Calculated properties

Crystal	Space group	Case	experiment	Method	Remark	Result
Sc$_6$Si$_2$C	Fm$\bar{3}$m	(111) face, 20.0 Å thick	-	HSE12s	-	DOS within ~0.2 eV of E$_F$ 0.807 states/eV per atom
Ti$_2$Nb$_2$C$_3$N	R$\bar{3}$m	(11$\bar{2}$0) face, 6.2 Å thick	-	r2SCAN+SOC	-	work function φ 3.80 eV
Nb$_3$Rh	Fm$\bar{3}$m	-	-	PET-MAD-S 1.6 (machine-learned potential)	-	E$_f$ -0.21 eV per atom
Sr$_2$CaMoN$_4$	Pmn2$_1$	neutral interstitial Sr, 32-atom host supercell	-	hybrid DFT (HSE06)	-	calculated largest gap near E$_F$ 2.292 eV; calculated gap between the highest occupied and lowest unoccupied levels 0.959 eV
MgY2HfO6	R3	S substituting for O (site 1 of 2), 1 in 24	-	MACE-MPA-0 (machine-learned potential)	-	substitution energy 4.00 eV
VW$_4$O$_{12}$	I4/mmm	-	-	DFT (PBEsol)	-	DOS within ~0.4 eV of E$_F$ 0.310 states/eV per atom; near-E$_F$ spin polarization 26.74 %; largest local magnetic moment (spin contribution) 2.000 μ_B
CaFeCoC$_2$	I$\bar{4}$m2	(100) face, 6.8 Å thick	-	DFT (PBEsol)	-	surface formation energy 2.29 J/m²
PdAu$_{14}$In	Amm2	neutral antisite Pd on the Au sublattice (site 3 of 7), 32-atom supercell, referenced to the pure elements	-	MACE-MPA-0 (machine-learned potential)	-	formation energy -0.27 eV
BiBO3	P21/c	(100) surface, 12.4 Å film	-	DFT (r2SCAN)	-	surface formation energy 0.24 J/m²
natisite-type Na$_2$TiGeO$_5$	-	neutral vacant O site (1-fold site), 36-atom host supercell	-	hybrid DFT (HSE06)	-	mean radial displacement of the defect's first coordination shell (positive outward) 0.215 Å; maximum host-atom displacement 0.215 Å
ordered Ta$_{0.5}$Nb$_{0.5}$C	P$\bar{3}$m1	Cl replacing C (next to 4 Nb and 1 Ta), substituted fraction x = 1/16	-	optB88-vdW	-	DOS within ~0.4 eV of E$_F$ 0.387 states/eV per atom
Ta$_2$Ni$_5$	C2/c	neutral interstitial Ta, 28-atom host supercell	-	rVV10	-	DOS within ~0.4 eV of E$_F$ 0.692 states/eV per atom
ordered BaMg$_{1.5}$Zn$_{0.5}$	R$\bar{3}$m	-	-	DFT (r2SCAN)	-	DOS within ~0.4 eV of E$_F$ 0.885 states/eV per atom
InGaS2	P63mc	-	-	r2SCAN+D3(BJ)	-	E$_f$ -0.75 eV per atom
iridium oxide	P4$_2$/mnm	-	-	LAK	-	DOS within ~0.4 eV of E$_F$ 0.471 states/eV per atom
Gd2S3-type scandium oxide	-	(100) face, 11.2 Å thick	-	mBEEF	doubtful: it includes the strain energy of another functional's geometry	surface formation energy 0.65 J/m²
Sc$_4$InAl$_2$N$_7$	Cm	neutral vacant Sc site (site 4 of 4), 42-atom supercell, referenced to the pure elements	-	SevenNet-0 (machine-learned potential)	-	formation energy 6.60 eV
Ti$_2$VO$_4$	Fdd2	(100) face, 7.1 Å thick	-	DFT (PBEsol)	-	net spin moment 0.27 μB/atom
ordered HfTa$_{0.5}$Nb$_{1.5}$N$_3$	P3m1	neutral vacant Hf site (site 1 of 2), 48-atom supercell, referenced to the pure elements	-	PET-MAD-S 1.6 (machine-learned potential)	-	formation energy 2.81 eV
Fr$_3$KBrCl$_3$	Amm2	-	-	DFT (r2SCAN)	-	volume 43.4 Å3/atom
Pt$_6$Ni$_2$Al	-	(001) surface slab, roughly 8 angstroms thick, using the ordered phase's crystallographic axes, outermost platinum atoms replaced by rhodium	-	rMS-RPBEl	-	calculated band gap 0.00 eV
β-F6Na2Th (10-10) surface	-	slab thickness = 15.6 Å	-	DFT (r2SCAN)	-	E$_{vac}$ − E$_{CBM}$ 1.03 eV
Ta$_2$W$_4$GaB$_7$	C2	-	-	PET-OMAD-S (machine-learned potential)	doubtful: the cell and its end members may not have kept one structure	excess enthalpy over a mechanical mixture of Immm TaW$_2$B$_4$ and Immm TaW$_2$Ga$_4$ 172.9 meV per atom
LaRhNiGa$_2$	P4/nmm	neutral antisite Rh on the Ni sublattice, 30-atom host supercell	-	DFT (r2SCAN)	-	mean radial displacement of the defect's first coordination shell (positive outward) 0.098 Å; maximum host-atom displacement 0.130 Å
Li$_2$SrSnSe$_4$	I$\bar{4}$2m	-	-	DFT (LDA)	-	calculated largest gap near E$_F$ 1.587 eV; calculated gap between the highest occupied and lowest unoccupied levels 1.587 eV
ceria (CeO$_2$)	Fm$\bar{3}$m	(111) face, 9.3 Å thick	CeO2 (Fm-3m): electron affinity = 4 eV (from conduction band minimum versus vacuum)	hybrid DFT (HSE06)	-	E$_{vac}$ − E$_{CBM}$ 3.64 eV
Ca$_2$H$_3$Br	P$\bar{3}$m1	neutral vacant Br site, 54-atom host supercell	-	DFT (r2SCAN)	-	M$_{tot}$ per cell 1 μ_B; largest local magnetic moment (spin contribution) 0.017 μ_B
Sr3CaAg4	P4/mmm	-	-	DFT (PBEsol)	-	DOS within ~0.4 eV of E$_F$ 0.684 states/eV per atom
CoCrP$_2$	P2$_1$/m	(010) face, 7.7 Å thick	-	DFT (r2SCAN)	doubtful	work function φ 4.81 eV
Ba$_3$Zn$_4$Ge$_2$	C2/m	-	-	HISS	-	calculated band gap 0.00 eV
BaCaZnIn	F$\bar{4}$3m	neutral antisite Ba on the Ca sublattice, 32-atom supercell, referenced to the pure elements	-	PET-OMAD-S (machine-learned potential)	-	formation energy 0.24 eV
Bi2SSe2	Pnma	(010) surface, 6.1 Å film	-	hybrid DFT (HSE06)	-	nearest-neighbor distance averaged over all atoms 2.611 Å; z$_{max}$ − z$_{min}$ of the slab's atomic positions 4.536 Å; minimum distance between any two atoms 2.524 Å